{"compound": "Br6SrTh", "space_group": "Pmma", "system": "two-dimensional crystal, 1L nanosheet", "method": "HISS", "theoretical smallest direct gap [eV]": 4.302, "hole mass (harmonic mean over directions) [m_e]": 0.919}